r2SCAN+rVV10 run on ZrGeSe3S in Cmc21, at 300 K finished: median speed (heat carriers along the worst direction) = 1.2 km/s, median lifetime (heat carriers along the worst direction) = 81 ps